Calculated properties

According to transition-state theory on r2SCAN+rVV10, H2O adsorbed on a full inhibitor layer of 1,2,4-triazole (bound by triazole + NH2* → C2H2N3* + NH3; 3.4 per nm²) on a-Si3N4 surface bearing 4.3 NH2 groups and 4.3 NH groups per nm² (1.16 nm² cell) (remark: this method missed its lab check on layers' densities and losses; one patch of a glass that a learned potential made; the slab has a lower form) has an Arrhenius activation energy of molecular desorption at 250 °C of 0.70 eV, a log10 of the prefactor of molecular desorption in s⁻¹ at 250 °C of 16.6, a 150 °C rate constant for desorption as the intact molecule, as log10(k/s⁻¹) of 8.2, a 250 °C rate constant for desorption as the intact molecule, as log10(k/s⁻¹) of 9.8, a 350 °C rate constant for desorption as the intact molecule, as log10(k/s⁻¹) of 10.9 and a 450 °C rate constant for desorption as the intact molecule, as log10(k/s⁻¹) of 11.7.